Computed values

Compound; Space group; Method; Result
Cs₃Ag₂F₇; I4/mmm, tetragonal; r2SCAN; "nearest neighbours (Ag–F) 2.17 Å; nearest neighbours (Cs–F) 3.00 Å"
MgMnCm₂O₆; P2₁/c, monoclinic; r2SCAN+U; "hole mass (at 8° from the normal to the ab plane) 9.0 m_e; hole mass (at 8° from a) 26 m_e"
Y₅In; Cm, monoclinic; r2SCAN; "mean Bader basin volume (Y) 28.6 Å³; mean Bader basin volume (In) 40.8 Å³"
Zr₃Mo₄; I4/mmm, tetragonal; r2SCAN; "interband ε2 (0.5 eV) 92; interband ε2 (0.75 eV) 56; interband ε2 (1 eV) 39; interband ε2 (1.25 eV) 32; interband ε2 (1.5 eV) 32; interband ε2 (2 eV) 33"
ZnCo₂F₆; P-31m, trigonal; r2SCAN+U; "Neel temperature 18 K; mean field temperature 32 K; Curie Weiss temperature 26 K; magnon bandwidth 11 meV; fastest magnon speed 0.55 km/s; slowest magnon speed 0.36 km/s"
Hf2Zr6Pd3Ag; P4/mmm; r2SCAN; "unscreened plasma energy of free electrons 3.79 eV; least unscreened plasma energy over polarisations 2.72 eV; lowest plasmon 12.80 eV; plasmonic quality −ε1/ε2 at 633 nm 0.14; sunlight absorbed by an opaque piece 39 %; daylight through a 10 nm film 18 %"
Cd₂FeNpO₆; P-1, triclinic; r2SCAN+U; energy of formation -2.10 eV per atom
K₂PdBr₂Cl₂; Pmm2, orthorhombic; r2SCAN+rVV10; "electron density of states mass 1.3 m_e; effective density of conduction states at 300 K 3.7e+19 per cm³; distance to the next conduction band 4.45 eV; hole mass 4.2 m_e; hole density of states mass 6.7 m_e; effective density of valence states at 300 K 4.3e+20 per cm³"